{"compound": "solid Cr(C6H5F)(CO)3 (C6H5F has SMILES Fc1ccccc1)", "system": "molecular solid, P21/c, 4 f.u. per primitive cell", "method": "rev-vdW-DF2", "mass density [g/cm^3]": 1.781, "lattice parameter (unique axis) [angstrom]": 10.992, "lowest zone-center optical phonon frequency [cm^-1]": 23}